First-principles data

r²SCAN+rVV10 gives monoclinic C10H13BrO2 (P21) an enthalpy of formation of -0.19 eV/atom. r²SCAN+rVV10 gives monoclinic Al2AmCl8 (P2/c) an enthalpy of formation of -2.06 eV/atom. r²SCAN gives Pr3GdAl4O12 (R32) an enthalpy of formation of -3.55 eV/atom. r²SCAN predicts that monoclinic Ba8In2Rh (C2/m) has an enthalpy of formation of -0.28 eV/atom.